Calculated properties

compound, space group, method, density [g/cm³], cohesive energy [eV/atom], states at Fermi level [per eV per atom]
FeAs3, P-1, r2SCAN, 6.56, 3.37, 0.08